Calculated properties

α-Al2O3 (R-3c), Cu_i–Ca_Al complex, charge +2, spin 1, about C1 symmetry, nucleus: Cu with 6 O at 1.87 to 1.92 Å and 1 Al at 2.27 Å, part of the defect and with the most spin by PBEsol on HSE06 geometries (remark: transition-metal guests' couplings missed their lab check; the orbital term is left out, and may be large) → anisotropic part (A∥ − A_iso)/2 of the ⁶³Cu hyperfine interaction -8.48 MHz